First-principles data

With r2SCAN+rVV10, we obtain for C$_{32}$H$_{26}$O$_{6}$ [P$\bar{1}$, no. 2] an electron effective mass at 10° from the a axis of 1.9 m_0, an electron effective mass along a direction 13° from the reciprocal axis c* of 3.9 m_0 and an effective electron mass along a direction 15° from [010] of 5.8 m_0.
With r2SCAN meta-GGA, we obtain for Ac6MoO12 [R-3] an in-plane (ab) electron effective mass of 11 m_0 and a m$_{e}$*[001] of 6.6 m_0.
With r2SCAN+rVV10, we obtain for NaGdSe$_{2}$ [R$\bar{3}$m, no. 166] an in-plane (ab) electron effective mass of 0.57 m_0 and a m$_{e}$*[001] of 0.74 m_0.
With r2SCAN+U+rVV10, we obtain for CsBe$_{2}$VCl$_{8}$ [R$\bar{3}$, no. 148] an in-plane (ab) electron effective mass of 7.7 m_0 and a m$_{e}$*[001] of 34 m_0.
With r2SCAN meta-GGA, we obtain for InNb$_{3}$O$_{9}$ [P2$_{1}$, no. 4] an electron effective mass at 21° from the a axis of 0.77 m_0, an effective mass m$_{n}$* for electrons 10° away from [101] of 1.3 m_0 and an electron effective mass along the b axis of 2.5 m_0.
With r2SCAN+rVV10, we obtain for C$_{24}$H$_{20}$N$_{2}$O$_{10}$Pb$_{2}$ [P$\bar{1}$, no. 2] an effective mass m$_{n}$* for electrons 26° away from [11$\bar{1}$] of 1.6 m_0, an effective mass m$_{n}$* for electrons 20° away from [1$\bar{1}$$\bar{1}$] of 2.1 m_0 and an effective mass m$_{n}$* for electrons 18° away from [101] of 4.4 m_0.
With r2SCAN+rVV10, we obtain for K4SrP2S8 [Ibam] a m$_{e}$*[001] of 1.8 m_0, an electron effective mass along the b axis of 3.0 m_0 and an electron mass parallel to the a-axis of 5.1 m_0.
With r2SCAN+U, we obtain for NiSn(PO$_{4}$)$_{2}$ [P2$_{1}$/m, no. 11] an electron effective mass along the b axis of 0.44 m_0, an effective mass of electrons at an angle of 10° to the crystallographic c axis of 0.66 m_0 and a conduction-band effective mass 10° off the bc-plane normal of 0.86 m_0.